When the reaction O-H* + O-Hf(NEtMe)3* → (O)2Hf(NEtMe)2* + HNEtMe (later ligand exchange; following O-H* + Hf(NEtMe)4 → O-Hf(NEtMe)3* + HNEtMe; the grafted Hf is bonded to one O and one OH of the surface) on α-cristobalite SiO2(101) with single silanols (one OH per surface Si) at 4.9 per nm² (A = 1.63 nm² per surface cell) is calculated with r²SCAN+rVV10, the new Hf-O bond length in the product is 1.97 Å.
When the reaction O-H* + HfCpCl3 → O-HfCl3* + CpH (HfCpCl3 = trichloro(cyclopentadienyl)hafnium) on a-Ta2O5 (4.7 OH/nm²) (A = 1.27 nm² per cell) is calculated with r²SCAN+rVV10 (remark: one patch of a glass that a learned potential made; other bonds change too; the slab has a lower form), the newly formed Hf-O bond length in the product is 1.94 Å.
We ran r²SCAN+rVV10 on the reaction O-H* + HfCp(OMe)3 → O-Hf(OMe)3* + CpH (HfCp(OMe)3 = (cyclopentadienyl)trimethoxohafnium) on OH/NH-covered β-Si3N4(0001), with 6.0 OH nm⁻² and 6.0 NH nm⁻² (A = 1.50 nm² per cell) (remark: the slab has a lower form) and found that its newly formed Hf-O bond length in the product is 1.96 Å.